Computed values

Q: What does rev-vdW-DF2 give for Bi on the Pt site (Bi(Pt)) (site 2 of 3) in Pt3Se4Te2 (space group P3m1, no. 156) (site fraction 1/12)?
A: The density of states within about 0.4 eV of the Fermi energy is 0.317 states/eV per atom.

Q: What does GGA-PBEsol give for TiV3Mn4B4 (space group Amm2, no. 38)?
A: The density of states within about 0.4 eV of the Fermi energy is 0.854 states/eV per atom, the electron spin polarization in an energy window around EF is 2.66 % and the maximum site-projected spin moment is 0.416 Bohr magnetons.

Task: estimate the GGA-PBE result for Hf on the Ta site (Hf(Ta)) (site 2 of 2) in Ta2Nb4C3 (space group Cm, no. 8) (site fraction 1/6).
Answer: density of states within about 0.4 eV of the Fermi energy 0.453 states/eV per atom

Task: estimate the GGA-PBE result for neutral B at an interstitial site (B(i)) in Li11Mg (space group P-6m2, no. 187) (supercell size: 48 atoms).
Answer: density of states within about 0.4 eV of the Fermi energy 0.427 states/eV per atom

Task: estimate the AM05 result for neutral C at an interstitial site (C(i)) in EuGe2-type CaSi2 (space group P-3m1, no. 164) (supercell size: 27 atoms).
Answer: density of states within about 0.4 eV of the Fermi energy 0.226 states/eV per atom

Task: estimate the r2SCAN meta-GGA result for Ru substituting for Os in ThOs2Si2 (space group I4/mmm) (1 in 10).
Answer: density of states within about 0.4 eV of the Fermi energy 0.447 states/eV per atom

Task: estimate the rev-vdW-DF2 result for MgPb2 (space group P-6m2, no. 187).
Answer: density of states within about 0.4 eV of the Fermi energy 0.492 states/eV per atom

Task: estimate the PW91 result for Nb6BiSb (space group Pm-3).
Answer: density of states within about 0.4 eV of the Fermi energy 0.605 states/eV per atom and ΔH_mix relative to Nb3Sb (Pm-3n) and Nb3Bi (Pm-3n) 3.170 meV per atom